Relaxed structures from a DFT study of W on Hf's site next to interstitial H in HfZrO4 (Pc)

They can include metastable forms and reference structures, such as a clean host or a free molecule. Learned potentials proposed many of the starting structures, and made any amorphous part.

A periodic cell (HHf23O96WZr24, charge -2, net moment 1 μB), relaxed in HSE06:
145
Lattice="-5.2731 -10.1022 5.0861 -5.25 5.0511 -10.1482 5.2808 -5.0511 -10.1641" pbc="T T T"
Zr -0.159 -1.123 -17.814
O -1.427 -4.909 -16.487
O -1.373 0.191 -16.504
O -0.712 -2.202 -15.964
Hf 0.16 -3.886 -15.234
Hf -2.421 -1.161 -15.225
Hf -2.555 -6.345 -15.139
W -4.529 -8.621 -15.014
O -1.207 -4.868 -13.955
O -3.805 -0.167 -13.956
O -1.162 0.185 -13.974
O -3.847 -5.214 -13.909
O -4.539 -2.854 -13.402
O 0.696 -2.87 -13.434
O -1.921 -2.167 -13.412
O -1.959 -7.144 -13.228
O -4.65 -8.045 -13.027
Zr -0.149 -6.229 -12.671
Zr -2.766 -3.865 -12.676
Zr 2.481 -3.889 -12.706
Zr -0.135 -1.179 -12.697
Zr -2.79 1.211 -12.683
Zr -2.761 -8.933 -12.633
Zr -5.414 -6.216 -12.648
O 3.712 -5.03 -11.576
O -4 -10.33 -11.387
O -1.376 -9.936 -11.391
O -4.026 -5.234 -11.378
O 1.168 -5.211 -11.41
O -1.411 -4.85 -11.39
O -4.036 -0.163 -11.403
O -1.408 0.199 -11.43
O 1.93 -2.867 -10.883
O -3.338 -2.845 -10.864
O -5.962 -2.198 -10.904
O -0.705 -2.175 -10.882
O -3.345 2.231 -10.881
O -3.28 -7.958 -10.756
O -5.947 -7.217 -10.785
O -0.677 -7.24 -10.818
Hf -5.041 -8.929 -10.152
Hf 2.834 -6.199 -10.163
Hf 0.176 -3.866 -10.154
Hf -2.446 -1.155 -10.154
Hf -2.409 -11.301 -10.11
Hf 0.203 -8.944 -10.107
Hf -2.423 -6.239 -10.129
Hf -5.071 -3.86 -10.134
Hf -5.075 1.188 -10.121
O -3.797 -10.294 -8.871
O -1.134 -9.974 -8.853
O -3.808 -5.229 -8.865
O 1.436 -5.233 -8.897
O -6.442 -4.896 -8.905
O -1.184 -4.874 -8.873
O 4.069 -4.821 -8.942
O -3.808 -0.173 -8.871
O -6.431 0.166 -8.87
O -1.182 0.179 -8.912
O 3.358 -7.226 -8.352
O 0.727 -2.874 -8.36
O -7.121 -2.238 -8.438
O -1.915 -2.195 -8.372
O -1.882 -12.307 -8.292
O -4.554 -7.944 -8.306
O 0.728 -7.914 -8.334
O -7.2 -7.216 -8.318
O -1.911 -7.235 -8.312
O -4.547 -2.871 -8.324
O -4.561 2.183 -8.321
Zr -8.07 -3.906 -7.714
Zr 2.524 -3.883 -7.66
Zr -0.15 -1.195 -7.652
Zr -2.742 -8.954 -7.599
Zr 2.5 -8.91 -7.572
Zr -5.406 -6.25 -7.611
Zr -0.132 -6.232 -7.611
Zr -2.778 -3.866 -7.604
Zr -5.454 -1.191 -7.575
Zr -2.797 1.217 -7.601
Zr -0.029 -11.429 -7.492
O -9.28 -5.135 -6.352
O -6.669 -4.834 -6.358
O -8.793 -2.527 -6.354
O -1.423 0.149 -6.387
O -4.047 -10.284 -6.347
O 1.181 -10.176 -6.301
O -1.418 -9.97 -6.318
O -4.035 -5.245 -6.328
O 1.236 -5.223 -6.347
O -1.407 -4.862 -6.333
O -4.071 -0.193 -6.329
O -3.333 -7.917 -5.792
O 1.913 -7.868 -5.782
O -5.985 -7.221 -5.797
O -0.718 -7.237 -5.809
O -3.376 -2.852 -5.809
O 1.937 -2.879 -5.793
O -0.72 -2.206 -5.839
O -3.335 2.159 -5.754
O -0.657 -12.343 -5.681
O -6.068 -2.232 -5.732
Hf -2.429 -11.316 -5.058
Hf -5.084 -8.92 -5.095
Hf 0.161 -8.898 -5.054
Hf -7.732 -6.168 -5.085
Hf -2.449 -6.224 -5.074
Hf -5.084 -3.886 -5.068
Hf 0.189 -3.858 -5.071
Hf -2.453 -1.177 -5.08
H -8.126 -3.508 -4.566
O -1.192 0.168 -3.874
O -3.834 -10.285 -3.84
O -1.207 -9.908 -3.808
O -9.143 -5.281 -3.767
O -3.817 -5.225 -3.796
O -6.443 -4.89 -3.792
O -1.186 -4.88 -3.812
O -3.844 -0.2 -3.808
O -4.56 -7.925 -3.292
O -7.204 -7.227 -3.285
O -1.916 -7.236 -3.29
O -4.587 -2.875 -3.259
O 0.69 -2.861 -3.264
O -1.925 -2.212 -3.316
O -1.955 -12.229 -3.197
Zr -2.781 -8.93 -2.57
Zr -5.417 -6.249 -2.527
Zr -0.154 -6.222 -2.533
Zr -2.791 -3.848 -2.516
Zr -0.171 -1.137 -2.495
O -4.034 -10.313 -1.309
O -1.408 -9.92 -1.271
O -1.424 -4.874 -1.257
O -4.056 -5.247 -1.235
O -3.347 -7.915 -0.799
O -6.021 -7.292 -0.787
O -3.35 -2.852 -0.731
O -0.712 -2.209 -0.72
Hf -5.103 -8.963 -0.079
Hf -2.449 -11.305 -0.015
Hf -2.461 -6.245 -0.001
O -3.855 -10.315 1.219
O -3.774 -5.231 1.312
O -4.563 -7.921 1.589

A periodic cell (HHf23O96WZr24, charge -2, net moment 1 μB), relaxed in HSE06:
145
Lattice="-5.2731 -10.1022 5.0861 -5.25 5.0511 -10.1482 5.2808 -5.0511 -10.1641" pbc="T T T"
Zr -0.158 -1.122 -17.815
O -1.426 -4.909 -16.488
O -1.372 0.191 -16.506
O -0.711 -2.202 -15.965
Hf 0.161 -3.885 -15.235
Hf -2.42 -1.161 -15.226
Hf -2.554 -6.344 -15.14
W -4.528 -8.62 -15.016
O -1.206 -4.867 -13.956
O -3.804 -0.167 -13.957
O -1.161 0.186 -13.976
O -3.846 -5.214 -13.91
O -4.538 -2.854 -13.404
O 0.697 -2.87 -13.435
O -1.92 -2.167 -13.413
O -1.957 -7.143 -13.229
O -4.649 -8.045 -13.029
Zr -0.148 -6.228 -12.672
Zr -2.765 -3.865 -12.677
Zr 2.482 -3.889 -12.707
Zr -0.134 -1.179 -12.698
Zr -2.789 1.211 -12.684
Zr -2.759 -8.933 -12.635
Zr -5.412 -6.215 -12.65
O 3.713 -5.03 -11.577
O -3.998 -10.33 -11.388
O -1.375 -9.935 -11.392
O -4.025 -5.233 -11.379
O 1.169 -5.21 -11.412
O -1.41 -4.85 -11.392
O -4.035 -0.163 -11.404
O -1.407 0.199 -11.431
O 1.932 -2.866 -10.885
O -3.337 -2.845 -10.866
O -5.96 -2.197 -10.905
O -0.704 -2.175 -10.883
O -3.344 2.231 -10.882
O -3.279 -7.958 -10.757
O -5.945 -7.217 -10.786
O -0.675 -7.24 -10.819
Hf -5.04 -8.929 -10.153
Hf 2.835 -6.198 -10.165
Hf 0.177 -3.866 -10.155
Hf -2.445 -1.155 -10.155
Hf -2.408 -11.3 -10.111
Hf 0.204 -8.944 -10.109
Hf -2.422 -6.239 -10.13
Hf -5.07 -3.859 -10.135
Hf -5.074 1.188 -10.123
O -3.796 -10.294 -8.872
O -1.133 -9.974 -8.854
O -3.807 -5.229 -8.867
O 1.438 -5.233 -8.898
O -6.441 -4.895 -8.906
O -1.182 -4.874 -8.874
O 4.07 -4.821 -8.943
O -3.807 -0.173 -8.872
O -6.43 0.166 -8.871
O -1.181 0.18 -8.913
O 3.36 -7.225 -8.353
O 0.729 -2.873 -8.361
O -7.12 -2.237 -8.439
O -1.914 -2.194 -8.373
O -1.88 -12.306 -8.293
O -4.552 -7.943 -8.308
O 0.729 -7.914 -8.335
O -7.198 -7.215 -8.319
O -1.91 -7.235 -8.313
O -4.546 -2.871 -8.325
O -4.559 2.183 -8.322
Zr -8.069 -3.906 -7.715
Zr 2.526 -3.882 -7.661
Zr -0.149 -1.194 -7.653
Zr -2.741 -8.954 -7.601
Zr 2.501 -8.91 -7.573
Zr -5.405 -6.249 -7.612
Zr -0.131 -6.232 -7.612
Zr -2.777 -3.866 -7.606
Zr -5.453 -1.191 -7.576
Zr -2.796 1.218 -7.602
Zr -0.028 -11.429 -7.493
O -9.279 -5.135 -6.354
O -6.668 -4.833 -6.359
O -8.792 -2.526 -6.356
O -1.422 0.149 -6.388
O -4.046 -10.283 -6.348
O 1.182 -10.175 -6.302
O -1.417 -9.969 -6.32
O -4.034 -5.245 -6.33
O 1.237 -5.223 -6.348
O -1.406 -4.862 -6.334
O -4.069 -0.192 -6.33
O -3.332 -7.917 -5.793
O 1.914 -7.868 -5.783
O -5.984 -7.221 -5.798
O -0.717 -7.236 -5.81
O -3.375 -2.851 -5.81
O 1.938 -2.878 -5.794
O -0.719 -2.206 -5.841
O -3.334 2.159 -5.755
O -0.656 -12.342 -5.682
O -6.066 -2.232 -5.733
Hf -2.427 -11.316 -5.059
Hf -5.083 -8.92 -5.096
Hf 0.162 -8.897 -5.055
Hf -7.73 -6.168 -5.087
Hf -2.448 -6.223 -5.075
Hf -5.083 -3.886 -5.069
Hf 0.19 -3.858 -5.072
Hf -2.452 -1.176 -5.081
H -8.125 -3.507 -4.567
O -1.19 0.168 -3.876
O -3.833 -10.284 -3.842
O -1.206 -9.908 -3.809
O -9.142 -5.28 -3.769
O -3.816 -5.224 -3.797
O -6.442 -4.89 -3.793
O -1.185 -4.88 -3.814
O -3.843 -0.199 -3.809
O -4.559 -7.925 -3.293
O -7.203 -7.227 -3.286
O -1.915 -7.236 -3.291
O -4.586 -2.875 -3.26
O 0.691 -2.861 -3.265
O -1.924 -2.212 -3.317
O -1.954 -12.229 -3.199
Zr -2.78 -8.929 -2.571
Zr -5.416 -6.249 -2.528
Zr -0.153 -6.222 -2.535
Zr -2.79 -3.847 -2.517
Zr -0.17 -1.136 -2.497
O -4.033 -10.313 -1.31
O -1.407 -9.92 -1.273
O -1.422 -4.874 -1.258
O -4.054 -5.247 -1.236
O -3.346 -7.915 -0.8
O -6.02 -7.291 -0.789
O -3.348 -2.852 -0.732
O -0.711 -2.208 -0.722
Hf -5.101 -8.962 -0.08
Hf -2.448 -11.304 -0.016
Hf -2.46 -6.245 -0.002
O -3.854 -10.314 1.217
O -3.773 -5.23 1.311
O -4.562 -7.921 1.588

A periodic cell (HHf23O96WZr24, charge -3), relaxed in HSE06:
145
Lattice="-5.2731 -10.1022 5.0861 -5.25 5.0511 -10.1482 5.2808 -5.0511 -10.1641" pbc="T T T"
Zr -0.162 -1.132 -17.794
O -1.43 -4.907 -16.465
O -1.392 0.173 -16.504
O -0.714 -2.206 -15.944
Hf 0.176 -3.884 -15.221
Hf -2.43 -1.162 -15.217
Hf -2.522 -6.341 -15.101
W -4.607 -8.654 -14.856
H -4.507 -6.977 -14.48
O -1.162 0.199 -13.986
O -3.762 -5.099 -13.917
O -1.154 -4.86 -13.929
O -3.803 -0.157 -13.947
O 0.698 -2.859 -13.425
O -4.538 -2.824 -13.401
O -1.919 -2.15 -13.413
O -1.964 -7.115 -13.224
O -4.746 -8.267 -12.783
Zr -2.787 -8.91 -12.667
Zr -5.391 -6.32 -12.67
Zr -0.129 -6.224 -12.656
Zr 2.5 -3.856 -12.682
Zr -2.741 -3.84 -12.654
Zr -0.129 -1.16 -12.708
Zr -2.793 1.226 -12.67
O 3.668 -5.076 -11.585
O -3.985 -10.383 -11.359
O -1.344 -9.941 -11.419
O -4.017 -5.265 -11.395
O 1.155 -5.203 -11.39
O -1.409 -4.845 -11.375
O -4.034 -0.167 -11.393
O -1.409 0.202 -11.43
O 1.9 -2.857 -10.875
O -5.964 -2.207 -10.886
O -0.72 -2.178 -10.889
O -3.357 2.241 -10.874
O -5.962 -7.206 -10.756
O -0.674 -7.232 -10.81
O -3.347 -2.85 -10.85
O -3.256 -7.968 -10.703
Hf -2.424 -11.285 -10.158
Hf -5.034 -8.93 -10.192
Hf 2.82 -6.217 -10.155
Hf -5.075 -3.894 -10.153
Hf -2.446 -1.154 -10.151
Hf 0.2 -8.951 -10.135
Hf -2.425 -6.237 -10.123
Hf 0.163 -3.86 -10.145
Hf -5.072 1.19 -10.112
O 4.08 -4.838 -8.957
O -3.81 -10.288 -8.872
O -1.165 -9.949 -8.875
O -3.817 -5.225 -8.872
O 1.437 -5.238 -8.881
O -6.454 -4.884 -8.91
O -1.187 -4.874 -8.86
O -3.803 -0.179 -8.862
O -6.431 0.158 -8.86
O -1.176 0.174 -8.914
O -1.919 -12.298 -8.382
O -7.153 -2.214 -8.388
O -1.916 -2.194 -8.369
O -4.571 -7.939 -8.306
O 0.717 -7.919 -8.338
O -7.218 -7.202 -8.309
O -1.922 -7.216 -8.285
O 3.352 -7.243 -8.344
O -4.563 -2.876 -8.323
O 0.714 -2.881 -8.343
O -4.569 2.167 -8.308
Zr -8.091 -3.882 -7.673
Zr -0.114 -11.386 -7.553
Zr -2.769 -8.94 -7.613
Zr 2.494 -8.929 -7.572
Zr -5.426 -6.251 -7.606
Zr -0.136 -6.242 -7.601
Zr -2.787 -3.865 -7.603
Zr 2.509 -3.889 -7.647
Zr -5.446 -1.195 -7.564
Zr -0.144 -1.189 -7.648
Zr -2.791 1.222 -7.599
O -6.687 -4.82 -6.366
O -1.413 0.153 -6.383
O -4.046 -10.279 -6.345
O 1.175 -10.233 -6.311
O -1.424 -9.939 -6.334
O -9.37 -5.15 -6.32
O -4.045 -5.24 -6.335
O 1.225 -5.222 -6.334
O -1.415 -4.859 -6.324
O -4.064 -0.199 -6.318
O -8.681 -2.684 -6.138
O -0.751 -12.418 -5.935
O -3.342 -7.909 -5.795
O 1.91 -7.872 -5.801
O -5.995 -7.213 -5.796
O -0.71 -7.234 -5.792
O -3.366 -2.851 -5.809
O 1.932 -2.874 -5.79
O -0.714 -2.2 -5.836
O -3.332 2.148 -5.767
O -6.023 -2.203 -5.708
Hf -2.386 -11.33 -5.082
Hf -5.086 -8.907 -5.092
Hf 0.186 -8.91 -5.05
Hf -2.446 -6.229 -5.075
Hf -7.775 -6.104 -5.074
Hf -5.09 -3.883 -5.071
Hf 0.184 -3.853 -5.062
Hf -2.449 -1.17 -5.074
O -1.179 0.175 -3.865
O -3.819 -10.293 -3.843
O -1.171 -9.952 -3.831
O -3.817 -5.226 -3.805
O -6.446 -4.891 -3.82
O -1.187 -4.889 -3.805
O -3.812 -0.184 -3.787
O -9.146 -5.33 -3.717
O -4.554 -7.933 -3.288
O -1.918 -7.25 -3.289
O -7.202 -7.231 -3.282
O -4.594 -2.882 -3.254
O 0.681 -2.864 -3.259
O -1.931 -2.228 -3.329
O -1.969 -12.25 -3.206
Zr -2.767 -8.949 -2.576
Zr -5.425 -6.246 -2.544
Zr -0.154 -6.223 -2.523
Zr -2.788 -3.859 -2.522
Zr -0.176 -1.136 -2.486
O -4.033 -10.309 -1.299
O -1.395 -9.94 -1.298
O -4.041 -5.263 -1.25
O -1.427 -4.88 -1.248
O -3.332 -7.932 -0.785
O -6.01 -7.292 -0.793
O -3.364 -2.854 -0.747
O -0.733 -2.231 -0.712
Hf -5.095 -8.95 -0.06
Hf -2.455 -11.288 -0.011
Hf -2.462 -6.252 0.005
O -3.86 -10.31 1.241
O -3.784 -5.209 1.282
O -4.549 -7.894 1.623
